Calculated properties

bare TiN(100), SiH3(NSi2H6) adsorbed on a full inhibitor layer of butanethiol (bound by BuSH → C4H9S* + ½ H2; 5.6 per nm²), less one molecule per cell,, 1.78 nm² cell by r2SCAN+rVV10 (remark: its electronic state is in doubt; the reference layer relaxed to a lower form) => nearest-neighbour distance from the molecule's Si to inhibitor H 3.00 Å, z(Si, precursor) − z(top heavy atom, undisturbed layer) 3.0 Å, net molecular charge in the adsorbed state (Bader partitioning) 0.01 e